When a Zn atom (bonded to 4 O and 1 H; to 4 O without the defect; 1.85 Å from the defect) at an O vacancy holding two H (charge 0; as two H on metals; the missing O was bonded to 3 Ga; nearest metals Ga at 1.6 Å, Ga at 2.1 Å, Ga at 2.8 Å, Ga at 2.9 Å and Zn at 3.3 Å) in amorphous InGaZnO4 (cooled at 3 K/ps) is calculated with r2SCAN (remark: not checked against measurements; a learned potential made the glass; includes a lasting rearrangement of the glass; with the core hole its sign may differ), the Zn 1s BE shift (initial state only) vs. mean Zn BE of the defect-free film is -0.44 eV and the initial-state chemical shift of the Zn 1s XPS binding energy from the same atom's defect-free value is 0.14 eV.